Calculations on PtTeCl2 [P21/m] with B3LYP yield a computed widest gap near the Fermi level of 2.525 eV and a computed gap between filled and empty levels of 2.525 eV. With HSE06, we obtain for Rb4TlF5 [I4] a computed widest gap near the Fermi level of 5.784 eV and a computed gap between filled and empty levels of 5.784 eV. Calculations on a neutral missing Br atom in Ba2CN2BrI [Cm] (cell size N_atoms = 28) with GW (G0W0@r2SCAN) yield a computed widest gap near the Fermi level of 3.067 eV and a computed gap between filled and empty levels of 1.564 eV. With HSE06, we obtain for Bi2O2Se [I4/mmm] a computed widest gap near the Fermi level of 1.105 eV and a computed gap between filled and empty levels of 1.105 eV.